Computed values

BaSrTa2O7 (Immm, orthorhombic) by r2SCAN meta-GGA -> upper limit of the phonon spectrum 901 cm⁻¹, highest longitudinal-optic mode frequency at the Brillouin zone centre 865 cm⁻¹, average phonon frequency 321 cm⁻¹, Debye temperature ΘD based on the mean phonon frequency ⟨ω⟩ 617 K, widest gap in the phonon density of states 0 cm⁻¹, vibrational energy at 0 K 59.8 meV/atom
Al3CrS6 (R3, rhombohedral) by r2SCAN meta-GGA -> square root of the per-axis mean-square displacement (MSD) of Al at 0 K 0.052 angstrom, square root of the per-axis mean-square displacement (MSD) of Cr at 0 K 0.041 angstrom, square root of the per-axis mean-square displacement (MSD) of S at 0 K 0.048 angstrom
AgIn2SbTe2 (Cmc2_1, orthorhombic), holes in the valence band by r2SCAN + spin-orbit coupling (remark: The undoped crystal's own electrons and holes change the coefficient by 10 μV/K or more up to 10¹⁸ per cm³ at 300 K, up to 10¹⁹ at 600 K and up to 10²⁰ at 900 K, and the second set's often at heavier doping and lower temperature too. Those values, of which some even have their sign reversed, hang on the gap, and on giving electrons and holes the same relaxation time. r2SCAN usually makes a gap too narrow. HSE06 gives these bands a gap of 0.35 eV) -> peak thermoelectric power factor per relaxation time at 300 K 6.3 ×10¹⁰ W/(m K² s), peak thermoelectric power factor per relaxation time at 600 K 14 ×10¹⁰ W/(m K² s), peak thermoelectric power factor per relaxation time at 900 K 19 ×10¹⁰ W/(m K² s)
RbCr3S5 (C2/m), at 300 K by r2SCAN meta-GGA -> median mean free path of heat-carrying phonons 23 nm, median vg (heat carriers) 2.7 km/s, median τph (heat carriers) 9.0 ps
Ta2AlC MAX phase (P6_3/mmc, hexagonal), temperature: 600 K by r2SCAN meta-GGA -> frequency at 50% cumulative lattice thermal conductivity 109 cm⁻¹, frequency at 90% cumulative lattice thermal conductivity 171 cm⁻¹
CaZnOS (Cmc2_1, orthorhombic) by r2SCAN meta-GGA (remark: signs depend on the cell's orientation) -> electrooptic constant r33 -1.57 pm/V, electrooptic constant r23 -0.63 pm/V, electrooptic constant r51 0.61 pm/V, electrooptic constant r13 0.60 pm/V, electrooptic constant r42 -0.32 pm/V
HgZnS2 (Pmn2_1, orthorhombic) by r2SCAN meta-GGA -> Raman shift of the strongest line 260 cm⁻¹, area % of the strongest Raman peak 21, absolute Raman scattering efficiency of the strongest line 560 ×10⁻⁹ per cm per sr, sum of the scattering efficiencies of all Raman lines 2700 ×10⁻⁹ per cm per sr, ⟨ε∞⟩ 7.09
beta-HfB2O5, temperature: 300 K by r2SCAN meta-GGA -> lattice thermal conductivity (κl) along [100] 14 W/mK, lattice thermal conductivity along the b axis 12 W/mK, κL along c 13 W/mK
Sr2CaMoO6 (Fm-3m, cubic), n-type carriers by r2SCAN + spin-orbit coupling -> Seebeck coefficient S at T = 900 K and doping concentration 1e+18 cm⁻³ -769 uV/K, Seebeck coefficient S at T = 900 K and doping concentration 1e+19 cm⁻³ -570 uV/K, Seebeck coefficient S at T = 900 K and doping concentration 1e+20 cm⁻³ -373 uV/K, Seebeck coefficient S at T = 900 K and doping concentration 1e+21 cm⁻³ -182 uV/K
rhombohedral LaGaO3 (R-3c, rhombohedral), temperature: 300 K by r2SCAN meta-GGA -> median mean free path of heat-carrying phonons 2.6 nm, median vg (heat carriers) 2.7 km/s, median τph (heat carriers) 1.3 ps
LaGaOSe2 (Pca2_1, orthorhombic) by r2SCAN meta-GGA -> single-crystal elastic constant C11 109 GPa, single-crystal elastic constant C12 38.0 GPa, single-crystal elastic constant C13 20.0 GPa, single-crystal elastic constant C22 80.7 GPa, single-crystal elastic constant C23 36.7 GPa, single-crystal elastic constant C33 127 GPa
CaMnO2 (Pmmn, orthorhombic) by r2SCAN+U -> root-mean-square displacement of oxygen atoms along a at 298 K 0.079 angstrom, rms vibrational amplitude of O in the b direction at 298 K 0.087 angstrom, u_rms,∥c(O, 298 K) 0.078 angstrom
SrMg2CrN4 (Pmn2_1, orthorhombic) by r2SCAN meta-GGA -> energy difference ΔE (non-polar reference minus polar structure) 257 meV/atom
pyrochlore Y2Ti2O7 (Fd-3m), holes by HSE06 + spin-orbit coupling -> Seebeck coefficient S at T = 300 K and doping concentration 1e+18 cm⁻³ 700 uV/K, Seebeck coefficient S at T = 300 K and doping concentration 1e+19 cm⁻³ 502 uV/K, Seebeck coefficient S at T = 300 K and doping concentration 1e+20 cm⁻³ 307 uV/K, Seebeck coefficient S at T = 300 K and doping concentration 1e+21 cm⁻³ 130 uV/K
double perovskite Cs2NaInF6, holes in the valence band by r2SCAN + spin-orbit coupling (remark: The holes are so heavy that they may hop rather than move in bands, which the calculation assumes) -> Seebeck coefficient S at T = 300 K and doping concentration 1e+18 cm⁻³ 832 uV/K, Seebeck coefficient S at T = 300 K and doping concentration 1e+19 cm⁻³ 634 uV/K, Seebeck coefficient S at T = 300 K and doping concentration 1e+20 cm⁻³ 435 uV/K, Seebeck coefficient S at T = 300 K and doping concentration 1e+21 cm⁻³ 238 uV/K
Cd3Te2S (P3m1, trigonal) by r2SCAN + spin-orbit coupling (remark: The undoped crystal's own electrons and holes change the coefficient by 10 μV/K or more up to 10¹⁸ per cm³ at 600 K and up to 10¹⁹ at 900 K, and the second set's often at heavier doping and lower temperature too. Those values, of which some even have their sign reversed, hang on the gap, and on giving electrons and holes the same relaxation time. r2SCAN usually makes a gap too narrow. HSE06 gives these bands a gap of 0.70 eV) -> undoped electrical conductivity over relaxation time at 300 K 0.0013 ×10¹⁸ per Ω m s, undoped electrical conductivity over relaxation time at 600 K 0.090 ×10¹⁸ per Ω m s, undoped electrical conductivity over relaxation time at 900 K 0.45 ×10¹⁸ per Ω m s
β-Sr2GeN2 by r2SCAN + spin-orbit coupling (remark: The undoped crystal's own electrons and holes change the coefficient by 10 μV/K or more up to 10²⁰ per cm³ at 300 K, up to 10²⁰ at 600 K and up to 10²⁰ at 900 K, and the second set's often at heavier doping and lower temperature too. Those values, of which some even have their sign reversed, hang on the overlap, and on giving electrons and holes the same relaxation time. r2SCAN can close a real gap. HSE06 gives these bands a gap of 0.01 eV) -> undoped electrical conductivity over relaxation time along the a axis at 300 K 20 ×10¹⁸ per Ω m s, undoped electrical conductivity over relaxation time along the a axis at 600 K 34 ×10¹⁸ per Ω m s, undoped electrical conductivity over relaxation time along the a axis at 900 K 48 ×10¹⁸ per Ω m s, b-axis electrical conductivity per relaxation time σ/τ of the undoped material at 300 K 1.4 ×10¹⁸ per Ω m s, b-axis electrical conductivity per relaxation time σ/τ of the undoped material at 600 K 2.0 ×10¹⁸ per Ω m s, b-axis electrical conductivity per relaxation time σ/τ of the undoped material at 900 K 2.4 ×10¹⁸ per Ω m s
AgNbS3 (Cmcm, orthorhombic) by r2SCAN meta-GGA -> Ag-projected ⟨ωph⟩ 75 cm⁻¹, Nb-projected ⟨ωph⟩ 207 cm⁻¹, S-projected ⟨ωph⟩ 273 cm⁻¹
Gd2SiO5 (P21/c) by r2SCAN meta-GGA -> average linear thermal expansion coefficient at 100 K 4.9 10⁻⁶/K, average linear thermal expansion coefficient at 200 K 7.4 10⁻⁶/K, average linear thermal expansion coefficient at 300 K 8.5 10⁻⁶/K, average linear thermal expansion coefficient at 400 K 9.0 10⁻⁶/K, average linear thermal expansion coefficient at 500 K 9.4 10⁻⁶/K, average linear thermal expansion coefficient at 700 K 9.7 10⁻⁶/K
V4AuGaC2 (P-6m2, hexagonal) by r2SCAN meta-GGA -> ħω_max 89 meV
Cd3BeTe4 (P-43m, cubic) by r2SCAN meta-GGA (remark: signs depend on the cell's orientation) -> second-harmonic generation coefficient d14 42.6 pm/V
Na5Hf2F13 (C2/m, monoclinic) by r2SCAN meta-GGA (remark: without LO-TO splitting) -> highest-frequency Γ mode without LO–TO splitting 586 cm⁻¹
TlP5 (Pmc2_1, orthorhombic), temperature: 300 K by r2SCAN meta-GGA -> phonon thermal conductivity 0.85 W/mK, lattice thermal conductivity without isotope scattering 0.85 W/mK, lattice thermal conductivity κL for 100 nm grains 0.80 W/mK, phononic thermal diffusivity 0.56 mm²/s, CV 1.51 MJ/(m³ K), anharmonic phonon linewidth as a percentage of phonon frequency (weighted by heat capacity) 4.6
BaMnSbF (P4/nmm) by PBEsol+U -> largest ωLO among the polar modes 310 cm⁻¹